Computed values

AuNb in P2$_1$/m by PET-OMAD-S (machine-learned potential) → enthalpy of formation -0.1 eV atom⁻¹
h-BN in P6$_3$/mmc, initial structure: P63/mmc by rev-vdW-DF2 → enthalpy of formation -1.4 eV atom⁻¹; vs measured: formation enthalpy -254.4 kJ/mol (hexagonal, 298 K)
ordered AgBTe$_{1.5}$Se$_{0.5}$ in C2 by HSE06 → enthalpy of formation 0.0 eV atom⁻¹
Ir$_3$Ti$_2$Ca in P4/mmm by HSE06 → enthalpy of formation -0.9 eV atom⁻¹
IrCu2Zn in I4/mmm by HSE06 (remark: doubtful: it includes the strain energy of another functional's geometry) → enthalpy of formation 0.0 eV atom⁻¹
Pt$_5$Pd$_3$B$_4$ in Cm by WC (remark: doubtful: it includes the strain energy of another functional's geometry) → enthalpy of formation -0.3 eV atom⁻¹
BaSrF2Br2 in P4mm by MS1 → enthalpy of formation -3.2 eV atom⁻¹
Sr$_2$LiAsO in P4/mmm by PBEsol → enthalpy of formation -1.7 eV atom⁻¹
Ga$_7$P$_3$As$_4$ in R3m by r²SCAN → enthalpy of formation -0.5 eV atom⁻¹
Zn$_3$AuIr$_2$ in Cmmm by HSE06 → enthalpy of formation -0.3 eV atom⁻¹
Al$_3$RhRu$_3$Nb in Amm2 by OFR2 → enthalpy of formation -0.7 eV atom⁻¹
ordered HgS$_{0.25}$Te$_{0.75}$ in R3m by PBEsol → enthalpy of formation -0.1 eV atom⁻¹
Li2RbPSeS3 in Cm, no. 8 by r2SCAN+D4 → enthalpy of formation -1.1 eV atom⁻¹
SnCu$_7$ in Fm$\bar{3}$m by rVV10 → enthalpy of formation 0.1 eV atom⁻¹
Hf3MoN4 in I4/mmm by r2SCAN+SOC (remark: doubtful: it includes the strain energy of another functional's geometry) → enthalpy of formation -1.5 eV atom⁻¹
IrRbCs$_2$H$_6$ in Fm$\bar{3}$m by r²SCAN → enthalpy of formation -0.4 eV atom⁻¹
TiGd$_3$O in P$\bar{4}$m2 by MACE-MPA-0 (machine-learned potential) → enthalpy of formation -1.1 eV atom⁻¹
HfGaAl in P4/nmm by r²SCAN → enthalpy of formation -0.4 eV atom⁻¹
InLiMg$_2$S$_4$ in I$\bar{4}$2m by PBEsol → enthalpy of formation -1.2 eV atom⁻¹
GaAl$_2$LuN$_4$ in Pmm2 by PET-MAD-S 1.6 (machine-learned potential) → enthalpy of formation -1.3 eV atom⁻¹
SbAl$_2$B$_2$As$_5$ in R3m by LDA (remark: doubtful: it includes the strain energy of another functional's geometry) → enthalpy of formation 0.2 eV atom⁻¹
In$_2$Cu$_3$Sc$_2$ in R$\bar{3}$m by MACE-MPA-0 (machine-learned potential) → enthalpy of formation -0.2 eV atom⁻¹
ordered Sc$_{0.25}$In$_{0.25}$Al$_{0.25}$Ga$_{0.25}$N in Cm by HSE06 → enthalpy of formation -0.7 eV atom⁻¹
Ir$_2$Li in Fd$\bar{3}$m by MACE-MPA-0 (machine-learned potential) → enthalpy of formation 0.1 eV atom⁻¹